Simulation summary

- orthorhombic copper germanate: revPBE+D3 (remark: of the electrons alone, at long wavelengths) refractive index (RI) 2.37, n_max − n_min 0.666
- LiH [Fm-3m]: BLYP unit-cell edge length a 4.026 angstrom; vs lab value: a = 4.08 Å (NaCl type, 298 K)